Calculated properties

Crystal, Space group, Method, Result
La2Pt4In3Sn, P-4m2, r²SCAN, electric field gradient V_zz at La 2.30 ×10²¹ V/m²; lanthanum electric field gradient (EFG) asymmetry parameter 0.29; La NQCC (absolute value) 11.4 MHz; highest nuclear quadrupole resonance frequency of lanthanum 2.43 MHz; electric field gradient V_zz at Sn -4.30 ×10²¹ V/m²; tin electric field gradient (EFG) asymmetry parameter 0.00
Y₂MgCBi, P4/mmm, r²SCAN, electric field gradient V_zz at Y -22.9 ×10²¹ V/m²; yttrium electric field gradient (EFG) asymmetry parameter 0.07; electric field gradient V_zz at Mg -5.06 ×10²¹ V/m²; magnesium electric field gradient (EFG) asymmetry parameter 0.00; Mg NQCC (absolute value) 24.3 MHz; highest nuclear quadrupole resonance frequency of magnesium 7.30 MHz